Task: estimate the r2SCAN meta-GGA result for the (001) surface of BaY2PtO5 (P4/mbm) (ending in half a plane of O over Y2O, from the bulk band edges).
Answer: ionization potential (IP) 5.84 eV